Within HSE06, a lutetium–silicon defect pair (LuHf–SiHf) in monoclinic HfO₂ in P2₁/c (remark: some electrons of Lu_Hf–Si_Hf(-2) may be the host's own) is found to have a complex binding energy for Lu_Hf′ + Si_Hf′ → (Lu_Hf–Si_Hf)′′ (energy cost of separating the pair) of 0.09 eV.

A carbon–germanium defect pair (CSi–GeSi) in alpha-quartz SiO₂ was studied in PBE0, where its complex binding energy for C_Si× + Ge_Si× → (C_Si–Ge_Si)× (energy cost of separating the pair) equals 0.20 eV.

Within r²SCAN, a silicon–tantalum defect pair (SiZr–TaZr) in monoclinic ZrO₂ is found to have a complex binding energy for Si_Zr• + Ta_Zr• → (Si_Zr–Ta_Zr)•• (energy cost of separating the pair) of 0.19 eV, a complex binding energy for Si_Zr× + Ta_Zr• → (Si_Zr–Ta_Zr)• (energy cost of separating the pair) of 0.37 eV and a complex binding energy for Si_Zr′ + Ta_Zr× → (Si_Zr–Ta_Zr)′ (energy cost of separating the pair) of 0.20 eV.